Within r²SCAN+SOC, rhombohedral BeHg3TeS3 in R3m is found to have an energy of mixing from BeHg3Te4 and BeHg3S4 in the P-43m structure of 20.79 meV/atom.